Calculated properties

[PET-MAD-S 1.6 (machine-learned potential)] InGa3As4 [R3m]: mean lattice thermal conductivity at 300 K = 18.74 W/(m K), lattice thermal conductivity across the c axis at 300 K = 21.21 W/(m K), lattice thermal conductivity along the c axis at 300 K = 13.82 W/(m K), mean lattice thermal conductivity at 300 K with a single isotope of each element = 18.98 W/(m K)
[PET-MAD-S 1.6 (machine-learned potential)] Cd4SSe3 [P-4m2]: mean lattice thermal conductivity at 300 K = 7.183 W/(m K), lattice thermal conductivity across the c axis at 300 K = 7.345 W/(m K), lattice thermal conductivity along the c axis at 300 K = 6.859 W/(m K), mean lattice thermal conductivity at 300 K with a single isotope of each element = 7.410 W/(m K)
[r2SCAN] NaBe₄P₃ [#166]: mean lattice thermal conductivity at 300 K = 7.050 W/(m K), lattice thermal conductivity across the c axis at 300 K = 9.034 W/(m K), lattice thermal conductivity along the c axis at 300 K = 3.081 W/(m K), mean lattice thermal conductivity at 300 K with a single isotope of each element = 7.050 W/(m K)
[PBEsol] B₂AsP [#156], m/n superlattice, m = 3, n = 3: mean lattice thermal conductivity at 300 K = 310.4 W/(m K), lattice thermal conductivity across the c axis at 300 K = 416.9 W/(m K), lattice thermal conductivity along the c axis at 300 K = 97.37 W/(m K), mean lattice thermal conductivity at 300 K with a single isotope of each element = 334.7 W/(m K)